Simulation summary

At the rev-vdW-DF2 level, CdCl2-type NiCl2 (space group R-3m) (remark: open d shells are described poorly without a U) shows a highest phonon frequency, without LO-TO splitting of 262 cm-1, a zero-point energy of 0.035 eV/atom and a vibrational entropy at 298 K per mole of formula units of 91.7 J/(mol K).
At the rev-vdW-DF2//r²SCAN+rVV10 level, the etch step (*O)2(*S)SiF + CH3F(g) → (*O)2SiF2 + *S(CH3) (CH3F breaking the Si-S back bond; S in place of one of the site's O neighbours) on α-cristobalite SiO2(101) slab terminated by 4.9 single Si–OH groups per nm² of surface (1.63 nm² supercell) (remark: not checked against measurements) shows an adsorption energy before reaction (negative if bound) of -0.37 eV and a reaction energy (from the separated reactants to the product, at the best site found) of -0.45 eV.
At the PBE0-D3(BJ)//ωB97X-D3(BJ) level, the gas-phase dissociation GeHMe2Cl → GeHMeCl + CH3 (remark: not checked against measurements) shows a bond dissociation energy at 0 K of 3.31 eV.
At the r²SCAN on HSE06 geometries level, a zinc dopant on a silicon site (Zn_Si) in beta-Si3N4 (charge -1, spin 1/2, about Cs symmetry, nucleus: N with 2 Si at 1.74 Å and 1 Zn at 1.99 Å, with the most spin) (remark: in a test radical the isotropic part was over 25% off the all-electron value) shows an isotropic ¹⁴N hyperfine coupling a of 46.3 MHz and an axial ¹⁴N hyperfine coupling b (A∥ = a + 2b) of 34.1 MHz.